formula  case  method  remark  result
low-density amorphous InGaZnO$_4$ (5.24 g/cm³)  O atom (bonded to 2 In and 2 Zn; 3.48 Å from the defect) at an O vacancy holding one H (charge +1; as H on metal; the missing O was bonded to 1 In, 2 Ga and 1 Zn; nearest metals Ga at 2.0 Å, Ga at 2.0 Å, Zn at 2.1 Å, In at 2.4 Å and Zn at 3.7 Å)  HSE06 on r²SCAN geometries  such values missed their lab check; a learned potential made the glass; the structure isn't a minimum in HSE06  C_Q (e²qQ/h) of ¹⁷O -3.81 MHz
amorphous 2:1:1 indium-gallium-zinc oxide  O atom (bonded to 3 In; 3.14 Å from the defect) at an O vacancy holding one H (charge -1; as H on metal; the missing O was bonded to 3 In and 1 Zn; nearest metals Ga at 1.6 Å, In at 1.7 Å, In at 2.4 Å, Zn at 3.0 Å and In at 3.6 Å)  r²SCAN  such values missed their lab check; a learned potential made the glass; metals trap two of the electrons, and in HSE06 such forms are almost never as stable as charge +1  C_Q (e²qQ/h) of ¹⁷O 3.99 MHz; electric-field-gradient (EFG) asymmetry η 0.53
indium zinc oxide (amorphous, 1 In per 3 Zn)  O atom (bonded to 4 Zn; 2.74 Å from the defect) at interstitial H (charge -1; as H on metal; nearest metals Zn at 1.7 Å, Zn at 1.7 Å, In at 2.6 Å, Zn at 2.8 Å and Zn at 3.0 Å)  r²SCAN  such values missed their lab check; a learned potential made the glass; usually not the lowest form at this charge; includes a lasting rearrangement of the glass  C_Q (e²qQ/h) of ¹⁷O -2.24 MHz; electric-field-gradient (EFG) asymmetry η 0.23
amorphous In-Ga oxide (In:Ga = 2:1)  O atom (bonded to 2 In and 1 Ga at 1.83 to 2.20 Å), defect-free, quenched sample 1  LAK on r²SCAN geometries  such values missed their lab check; a learned potential made the glass  C_Q (e²qQ/h) of ¹⁷O 4.99 MHz
amorphous 4:1:1 indium-gallium-zinc oxide  O atom (bonded to 2 In and 1 Ga at 1.85 to 2.12 Å), defect-free, melt-quenched sample 1  r²SCAN  such values missed their lab check; a learned potential made the glass  C_Q (e²qQ/h) of ¹⁷O 3.84 MHz; electric-field-gradient (EFG) asymmetry η 0.41
amorphous In-Ga-Zn oxide (In:Ga:Zn = 5:1:6)  O atom (bonded to 3 In and 1 Zn at 1.99 to 2.28 Å), defect-free, quenched sample 1  HSE06 on r²SCAN geometries  such values missed their lab check; a learned potential made the glass  C_Q (e²qQ/h) of ¹⁷O 2.62 MHz
amorphous 1:1:2 indium-gallium-zinc oxide  O atom (of a hydroxyl; neighbours Zn at 1.97 Å (which has 4 O), Zn at 2.05 Å (4 O), In at 2.31 Å (5 O); H at 0.986 Å; 0.99 Å from the defect) at interstitial H (charge -1; as a hydroxyl; nearest metals Zn at 2.4 Å, Zn at 2.4 Å, Zn at 2.5 Å, Ga at 2.8 Å and In at 3.0 Å)  HSE06 on r²SCAN geometries  such values missed their lab check; a learned potential made the glass; it may ionize in a larger cell; metals trap two of the electrons, and in HSE06 such forms are almost never as stable as charge +1  C_Q (e²qQ/h) of ¹⁷O -5.45 MHz; electric-field-gradient (EFG) asymmetry η 0.43
amorphous 2:1:2 indium-gallium-zinc oxide  O atom (bonded to 3 In and 1 Zn; 2.68 Å from the defect) at an O vacancy holding one H (charge -1; as H on metal; the missing O was bonded to 2 In and 2 Zn; nearest metals Zn at 2.0 Å, In at 2.1 Å, In at 2.3 Å, Zn at 2.4 Å and Ga at 2.7 Å)  r²SCAN  such values missed their lab check; a learned potential made the glass; it may ionize in a larger cell; metals trap two of the electrons, and in HSE06 such forms are almost never as stable as charge +1  C_Q (e²qQ/h) of ¹⁷O -2.69 MHz; electric-field-gradient (EFG) asymmetry η 0.40
amorphous 5:1:3 indium-gallium-zinc oxide  O atom (bonded to 4 In; 3.83 Å from the defect) at interstitial H (charge +1; as a hydroxyl; nearest metals Zn at 2.3 Å, In at 2.6 Å, In at 2.7 Å, In at 2.7 Å and Zn at 3.0 Å)  HSE06 on r²SCAN geometries  such values missed their lab check; a learned potential made the glass  C_Q (e²qQ/h) of ¹⁷O 2.77 MHz
amorphous 2:2:1 indium-gallium-zinc oxide  O atom (bonded to 1 In and 2 Ga; 3.74 Å from the defect) at interstitial H (charge -1; as H on metal; nearest metals Ga at 1.8 Å, In at 1.9 Å, Ga at 2.8 Å, In at 3.1 Å and In at 3.3 Å)  LAK on r²SCAN geometries  such values missed their lab check; a learned potential made the glass; usually not the lowest form at this charge  C_Q (e²qQ/h) of ¹⁷O 5.23 MHz
amorphous 1:4:1 indium-gallium-zinc oxide  O atom (bonded to 2 Ga and 1 Zn at 1.83 to 1.90 Å), defect-free, melt-quenched sample 2  r²SCAN  such values missed their lab check; a learned potential made the glass  C_Q (e²qQ/h) of ¹⁷O 4.80 MHz; electric-field-gradient (EFG) asymmetry η 0.34
indium gallium oxide (amorphous, 3 In per 1 Ga)  O atom (bonded to 1 In and 2 Ga; 3.41 Å from the defect) at an O vacancy holding two H (charge 0; as two H on metals; the missing O was bonded to 1 In and 2 Ga; nearest metals Ga at 1.9 Å, Ga at 2.0 Å, In at 2.3 Å, In at 3.2 Å and Ga at 3.2 Å)  LAK on r²SCAN geometries  such values missed their lab check; a learned potential made the glass  C_Q (e²qQ/h) of ¹⁷O 5.76 MHz
amorphous Ga-Zn oxide (Ga:Zn = 5:1)  O atom (bonded to 3 Ga; 2.38 Å from the defect) at interstitial H (charge -1; as H on metal; nearest metals Ga at 1.7 Å, Ga at 2.0 Å, Ga at 2.2 Å, Ga at 2.7 Å and Ga at 2.9 Å)  HSE06 on r²SCAN geometries  such values missed their lab check; a learned potential made the glass; usually not the lowest form at this charge  C_Q (e²qQ/h) of ¹⁷O 6.29 MHz
amorphous 3:2:1 indium-gallium-zinc oxide  O atom (bonded to 3 Ga; to 1 In and 2 Ga without the defect; 3.52 Å from the defect) at interstitial H (charge -1; as a hydroxyl; nearest metals In at 2.6 Å, In at 2.7 Å, In at 2.9 Å, In at 2.9 Å and Ga at 3.2 Å)  LAK on r²SCAN geometries  such values missed their lab check; a learned potential made the glass; it may ionize in a larger cell; metals trap two of the electrons, and in HSE06 such forms are almost never as stable as charge +1; the sign means little, as η is near 1  C_Q (e²qQ/h) of ¹⁷O -2.27 MHz
amorphous In2O3  O atom (neighbours In at 2.10 Å (which has 5 O), In at 2.10 Å (5 O), In at 2.10 Å (5 O); 3.16 Å from the defect) at an O vacancy (charge +2; the missing O was bonded to 3 In; nearest metals In at 2.1 Å, In at 2.1 Å, In at 2.3 Å, In at 3.5 Å and In at 3.6 Å)  HSE06 on r²SCAN geometries  such values missed their lab check; a learned potential made the glass; includes a lasting rearrangement of the glass  C_Q (e²qQ/h) of ¹⁷O 6.50 MHz; electric-field-gradient (EFG) asymmetry η 0.29
gallium zinc oxide (amorphous, 1 Ga per 1 Zn)  O atom (bonded to 2 Ga and 1 Zn; 3.13 Å from the defect) at an O vacancy (charge +2; the missing O was bonded to 1 Ga and 3 Zn; nearest metals Zn at 2.0 Å, Zn at 2.3 Å, Zn at 2.5 Å, Ga at 3.2 Å and Ga at 3.2 Å)  LAK on r²SCAN geometries  such values missed their lab check; a learned potential made the glass; includes a lasting rearrangement of the glass  C_Q (e²qQ/h) of ¹⁷O 4.62 MHz
amorphous In-Ga-Zn oxide (In:Ga:Zn = 10:1:1)  O atom (bonded to 4 In; 3.55 Å from the defect) at interstitial H (charge +1; as a hydroxyl; nearest metals Zn at 2.4 Å, In at 2.6 Å, Ga at 2.6 Å, In at 2.7 Å and In at 2.8 Å)  r²SCAN  such values missed their lab check; a learned potential made the glass  C_Q (e²qQ/h) of ¹⁷O -2.85 MHz; electric-field-gradient (EFG) asymmetry η 0.51
amorphous Ga2O3  O atom (bonded to 3 Ga at 1.90 to 2.09 Å), defect-free, quenched sample 4  HSE06 on r²SCAN geometries  such values missed their lab check; a learned potential made the glass  C_Q (e²qQ/h) of ¹⁷O 4.95 MHz
indium gallium oxide (amorphous, 1 In per 5 Ga)  O atom (bonded to 2 In and 2 Ga; 3.94 Å from the defect) at interstitial H (charge +1; as a hydroxyl; nearest metals In at 2.4 Å, Ga at 2.5 Å, In at 2.6 Å, Ga at 3.0 Å and Ga at 3.4 Å)  HSE06 on r²SCAN geometries  such values missed their lab check; a learned potential made the glass  C_Q (e²qQ/h) of ¹⁷O -1.80 MHz
amorphous In-Ga-Zn oxide (In:Ga:Zn = 1:1:4)  O atom (bonded to 1 In and 3 Zn at 1.97 to 2.17 Å), defect-free, quenched sample 2  HSE06 on r²SCAN geometries  such values missed their lab check; a learned potential made the glass  C_Q (e²qQ/h) of ¹⁷O -1.17 MHz
amorphous 3:1:2 indium-gallium-zinc oxide  O atom (bonded to 2 In, 1 Ga and 1 Zn; 3.75 Å from the defect) at interstitial H (charge -1; as a hydroxyl; nearest metals Zn at 2.3 Å, Zn at 2.5 Å, In at 2.8 Å, In at 2.8 Å and Zn at 2.9 Å)  HSE06 on r²SCAN geometries  such values missed their lab check; a learned potential made the glass; it may ionize in a larger cell; metals trap two of the electrons, and in HSE06 such forms are almost never as stable as charge +1  C_Q (e²qQ/h) of ¹⁷O 2.09 MHz
indium zinc oxide (amorphous, 1 In per 2 Zn)  O atom (bonded to 4 Zn; 3.77 Å from the defect) at an O vacancy holding two H (charge 0; as two H on metals; the missing O was bonded to 2 In and 2 Zn; nearest metals Zn at 1.9 Å, In at 2.1 Å, In at 2.2 Å, Zn at 3.0 Å and Zn at 3.3 Å)  r²SCAN  such values missed their lab check; a learned potential made the glass  C_Q (e²qQ/h) of ¹⁷O -0.86 MHz; electric-field-gradient (EFG) asymmetry η 0.51
amorphous In-Ga-Zn oxide (In:Ga:Zn = 1:3:2)  O atom (bonded to 1 Ga and 2 Zn; 3.33 Å from the defect) at an O vacancy (charge +2; the missing O was bonded to 3 Ga; nearest metals Ga at 1.7 Å, Ga at 1.9 Å, Zn at 3.1 Å, Zn at 3.3 Å and Ga at 3.4 Å)  LAK on r²SCAN geometries  such values missed their lab check; a learned potential made the glass; includes a lasting rearrangement of the glass  C_Q (e²qQ/h) of ¹⁷O 4.03 MHz
amorphous In-Ga-Zn oxide (In:Ga:Zn = 3:1:1)  O atom (bonded to 3 In and 1 Zn; 3.25 Å from the defect) at an O vacancy holding two H (charge +2; as one H on metal and a hydroxyl; the missing O was bonded to 3 In and 1 Ga; nearest metals Ga at 1.7 Å, In at 2.3 Å, In at 2.6 Å, In at 2.9 Å and In at 3.3 Å)  LAK on r²SCAN geometries  such values missed their lab check; a learned potential made the glass  C_Q (e²qQ/h) of ¹⁷O -2.73 MHz